non-crystalline InGaZnO₄, Ga atom (bonded to 5 O; 3.93 Å from the defect) at an O vacancy (charge +2; the missing O was bonded to 1 Ga and 3 Zn; nearest metals Zn at 2.1 Å, Zn at 2.6 Å, Zn at 2.7 Å, Ga at 2.9 Å and In at 3.5 Å) by LAK on r2SCAN geometries (remark: such values missed their lab check; a learned potential made the glass) -> C_Q (e²qQ/h) of ⁷¹Ga -13.9 MHz